Relaxed structures from a DFT study of Al on Si's site next to Mg on Si's site in Si3N4 (P63/m)

They can include metastable forms and reference structures, such as a clean host or a free molecule. Learned potentials proposed many of the starting structures, and made any amorphous part.

A periodic cell (AlMgN96Si70, charge -1), relaxed in HSEsol:
168
Lattice="0 -13.1122 0 11.3555 -6.5561 0 -3.7852 6.5561 11.567" pbc="T T T"
N 8.591 -15.263 0.715
Si 5.348 -14.645 0.713
Si 9.995 -14.256 0.712
N 5.102 -12.955 0.681
N 1.344 -11.162 0.717
N 8.945 -11.149 0.712
Si 7.329 -10.49 0.704
Si -0.217 -10.442 0.715
N 0.007 -8.742 0.68
N 4.779 -8.699 0.718
Si 1.595 -8.081 0.719
Si 6.187 -7.695 0.741
N 1.414 -6.364 0.715
N 8.996 -6.351 0.729
N 5.163 -4.573 0.713
Si 3.574 -3.907 0.724
N 3.762 -2.204 0.726
N 0.984 -2.148 0.739
Si 2.399 -1.15 0.73
N 7.558 -8.755 0.816
Si 9.138 -8.076 0.769
N 6.414 -10.974 1.974
N 9.996 -13.321 2.146
Si 5.113 -11.981 2.127
N 6.232 -6.713 2.12
N 0.028 -4.374 2.125
N 10.327 -17.472 2.16
Si 7.788 -15.745 2.169
N 6.201 -15.064 2.161
N 2.353 -13.323 2.173
Si 2.163 -11.607 2.173
Si 9.783 -11.596 2.179
N 3.727 -10.954 2.154
Si 4.007 -9.259 2.173
N 2.416 -8.539 2.159
N 9.945 -8.521 2.247
Si 1.381 -5.417 2.163
Si 8.942 -5.389 2.164
Si 6.006 -5.027 2.159
N 2.785 -4.413 2.167
N 7.586 -4.339 2.171
Si 0.199 -2.676 2.191
N 8.592 -15.234 3.613
Si 5.366 -14.615 3.61
Si 10.002 -14.231 3.611
N 5.122 -12.92 3.601
N 1.321 -11.171 3.617
N 9.077 -11.163 3.611
Si -0.23 -10.431 3.613
Mg 7.274 -10.448 3.602
N 4.789 -8.805 3.612
N 0.007 -8.734 3.61
Si 1.602 -8.085 3.61
N 1.417 -6.364 3.61
N 8.998 -6.313 3.621
N 5.175 -4.536 3.599
Si 3.582 -3.89 3.604
N 1.057 -2.203 3.61
N 3.787 -2.187 3.617
Si 2.422 -1.15 3.613
Al 6.167 -7.626 3.688
Si 9.236 -8.018 3.75
N 7.676 -8.591 4.412
Si 4.005 -9.273 5.044
Si -1.546 -5.034 5.029
Si 5.094 -12.008 5.083
Si 2.155 -11.612 5.061
N 3.723 -10.963 5.081
N 2.424 -8.539 5.062
N -1.357 -6.759 5.077
Si 1.402 -5.428 5.06
Si 8.924 -5.358 5.06
Si 5.97 -4.94 5.079
N 0.055 -4.378 5.103
N 2.795 -4.406 5.054
N 7.573 -4.314 5.064
Si 0.313 -2.693 5.082
Si 7.792 -2.611 5.062
N -1.182 -1.865 5.109
N 6.204 -1.939 5.066
N 2.35 -0.215 5.064
N -1.032 2.2 5.069
N 6.417 -11.042 5.211
N 6.053 -6.606 5.161
N 7.618 -8.694 5.956
Si 7.344 -10.556 6.442
N 8.594 -15.253 6.518
N 5.095 -12.958 6.545
N 1.342 -11.163 6.518
N 8.966 -11.125 6.501
Si -0.219 -10.439 6.516
N 0.009 -8.741 6.524
N 4.812 -8.73 6.508
Si 1.599 -8.085 6.503
Si -1.354 -7.694 6.514
Si 6.118 -7.621 6.462
N 1.423 -6.369 6.507
N 8.974 -6.324 6.507
N 5.167 -4.487 6.54
Si 3.562 -3.88 6.506
N 1.078 -2.196 6.541
N 3.78 -2.187 6.507
Si -2.093 -1.451 6.473
Si 5.363 -1.533 6.524
Si 2.434 -1.134 6.52
Si 5.163 -11.964 7.942
N 6.196 -6.761 7.945
Si 1.377 -5.42 7.947
Si 5.997 -5.02 7.946
N 2.768 -4.399 7.939
N -1.375 -1.967 7.934
N 3.791 -10.925 7.96
N 6.572 -10.92 7.951
Si 4.005 -9.223 7.952
N 2.423 -8.533 7.954
N -1.395 -6.753 7.963
Si -1.581 -5.037 7.95
N 0.005 -4.377 7.96
N 7.581 -4.361 7.95
Si 0.231 -2.678 7.955
Si 7.789 -2.65 7.96
N 6.209 -1.963 7.972
N 2.381 -0.195 7.963
Si -2.41 1.164 7.962
Si 2.202 1.521 7.955
N -1.021 2.177 7.964
N 7.575 -8.738 9.287
Si 7.37 -10.453 9.391
N -0.002 -8.741 9.405
N 4.804 -8.717 9.399
Si 1.586 -8.077 9.396
Si -1.373 -7.699 9.408
Si 6.196 -7.703 9.388
N 1.397 -6.364 9.386
N -2.409 -4.587 9.401
N 5.163 -4.599 9.389
Si 3.58 -3.902 9.376
N 1.008 -2.157 9.398
N 3.787 -2.187 9.405
Si -2.196 -1.51 9.388
Si 5.372 -1.512 9.416
Si 2.412 -1.148 9.402
N -2.379 0.202 9.394
N 5.209 0.209 9.401
N 1.37 1.966 9.402
Si -0.209 2.665 9.407
N -2.773 4.398 9.413
Si 5.167 -11.965 10.846
N 3.793 -10.93 10.847
N 6.55 -10.926 10.833
Si 3.999 -9.22 10.846
N 2.415 -8.535 10.839
N 6.192 -6.761 10.828
Si 1.374 -5.417 10.838
Si 5.985 -5.039 10.846
N 0.002 -4.37 10.839
N 2.774 -4.404 10.788
N 7.574 -4.371 10.829
Si 0.214 -2.664 10.848
N -1.377 -1.977 10.826
N 2.396 -0.208 10.84
Si -2.414 1.145 10.846
Si 2.207 1.51 10.846
N -1.017 2.158 10.844
N -1.414 -6.759 10.85
Si -1.581 -5.04 10.851
Si 7.771 -2.662 10.858
N 6.185 -1.97 10.876

A periodic cell (AlMgN96Si70, charge -2, net moment 1 μB), relaxed in HSEsol:
168
Lattice="0 -13.1122 0 11.3555 -6.5561 0 -3.7852 6.5561 11.567" pbc="T T T"
N 8.591 -15.259 0.717
Si 5.355 -14.644 0.715
Si 9.998 -14.256 0.715
N 5.096 -12.957 0.683
N 1.346 -11.162 0.72
N 8.951 -11.137 0.72
Si 7.333 -10.476 0.707
Si -0.216 -10.437 0.722
N 0.009 -8.74 0.694
N 4.787 -8.709 0.716
Si 1.596 -8.082 0.716
Si 9.156 -8.068 0.738
Si 6.186 -7.685 0.719
N 1.421 -6.364 0.713
N 8.983 -6.344 0.733
N 5.164 -4.533 0.696
Si 3.569 -3.896 0.717
N 1.034 -2.176 0.71
N 3.771 -2.197 0.726
Si 2.416 -1.145 0.721
N 7.569 -8.74 0.766
N 6.413 -10.982 1.963
N 10.004 -13.324 2.147
Si 5.113 -11.977 2.128
N 6.164 -6.676 2.065
Si 5.997 -5.006 2.142
N 0.041 -4.376 2.121
N 10.327 -17.453 2.162
Si 7.79 -15.739 2.172
N 6.203 -15.057 2.166
N 2.353 -13.327 2.171
Si 2.162 -11.609 2.174
Si 9.793 -11.599 2.183
N 3.724 -10.954 2.154
Si 4.002 -9.256 2.175
N 2.409 -8.541 2.158
N 10.045 -8.478 2.159
Si 1.391 -5.42 2.162
Si 8.946 -5.374 2.167
N 2.793 -4.41 2.167
N 7.583 -4.33 2.168
Si 0.239 -2.68 2.159
N 8.59 -15.231 3.616
Si 5.368 -14.603 3.616
Si 10.003 -14.228 3.617
N 5.145 -12.902 3.616
N 1.318 -11.174 3.617
N 9.082 -11.213 3.616
Mg 7.278 -10.522 3.614
Si -0.231 -10.428 3.62
N 4.748 -8.778 3.615
N 0.006 -8.731 3.617
N 7.685 -8.598 3.612
Si 1.601 -8.084 3.613
Si 9.262 -7.995 3.615
Al 6.147 -7.622 3.612
N 1.42 -6.362 3.611
N 9.075 -6.278 3.617
N 5.18 -4.563 3.611
Si 3.594 -3.897 3.609
N 1.038 -2.196 3.613
N 3.79 -2.187 3.614
Si 2.415 -1.157 3.614
Si -1.562 -5.042 5.05
Si 5.112 -11.978 5.103
Si 2.16 -11.61 5.06
N 3.723 -10.955 5.081
Si 4.001 -9.256 5.054
N 2.408 -8.542 5.068
N -1.352 -6.767 5.088
Si 1.391 -5.42 5.06
Si 8.947 -5.374 5.068
Si 5.998 -5.006 5.079
N 0.041 -4.376 5.105
N 2.794 -4.41 5.05
N 7.584 -4.33 5.061
Si 0.24 -2.68 5.067
Si 7.79 -2.627 5.061
N -1.31 -1.923 5.07
N 6.203 -1.943 5.067
N 2.353 -0.215 5.057
N -1.029 2.216 5.08
N 6.166 -6.676 5.159
N 6.413 -10.984 5.264
N 8.591 -15.259 6.516
N 5.094 -12.956 6.549
N 1.342 -11.164 6.515
N 8.951 -11.137 6.513
Si 7.333 -10.477 6.52
Si -0.218 -10.437 6.522
N 0.008 -8.739 6.541
N 4.787 -8.709 6.513
N 7.569 -8.741 6.456
Si 1.595 -8.081 6.509
Si 9.157 -8.07 6.491
Si -1.358 -7.698 6.521
Si 6.186 -7.686 6.504
N 1.42 -6.365 6.507
N 8.985 -6.345 6.503
N 5.169 -4.531 6.525
Si 3.573 -3.896 6.499
N 1.034 -2.176 6.516
N 3.772 -2.197 6.502
Si 5.355 -1.531 6.519
Si 2.416 -1.146 6.506
Si 1.373 -5.416 7.948
N 2.77 -4.401 7.935
N 7.579 -4.37 7.949
N -1.366 -1.965 7.943
N 2.374 -0.201 7.949
Si 2.202 1.518 7.948
Si 5.16 -11.971 7.958
N 6.562 -10.961 8.004
N 3.786 -10.927 7.964
Si 4.005 -9.22 7.951
N 2.417 -8.534 7.96
N -1.394 -6.751 7.966
N 6.171 -6.756 7.969
Si -1.587 -5.031 7.952
Si 5.992 -5.037 7.952
N 0.005 -4.374 7.964
Si 0.216 -2.669 7.95
Si 7.786 -2.662 7.953
N 6.206 -1.968 7.962
Si -2.412 1.144 7.951
N -1.026 2.173 7.963
Si 7.361 -10.453 9.417
N -0.003 -8.742 9.412
N 4.803 -8.718 9.403
N 7.571 -8.743 9.386
Si 1.585 -8.076 9.398
Si -1.372 -7.698 9.405
Si 6.2 -7.701 9.401
N 1.397 -6.362 9.388
N -2.409 -4.583 9.41
N 5.164 -4.583 9.393
Si 3.579 -3.9 9.374
N 1.018 -2.167 9.393
N 3.785 -2.188 9.395
Si -2.198 -1.525 9.39
Si 5.371 -1.518 9.406
Si 2.411 -1.148 9.389
N -2.38 0.194 9.393
N 5.183 0.197 9.413
N 1.366 1.968 9.392
Si -0.214 2.664 9.402
N -2.767 4.393 9.399
N 3.789 -10.926 10.845
Si 4.001 -9.218 10.846
N 2.419 -8.527 10.841
N -1.412 -6.754 10.845
N 6.181 -6.753 10.84
Si 1.378 -5.415 10.841
Si 5.983 -5.033 10.849
N 0.006 -4.371 10.842
N 2.779 -4.405 10.789
N 7.575 -4.373 10.826
Si 0.221 -2.665 10.845
Si 7.785 -2.667 10.843
N -1.366 -1.977 10.831
N 2.382 -0.2 10.819
Si -2.415 1.139 10.84
Si 2.202 1.519 10.837
N -1.019 2.156 10.841
Si 5.158 -11.967 10.851
N 6.546 -10.939 10.856
Si -1.579 -5.035 10.851
N 6.204 -1.963 10.852
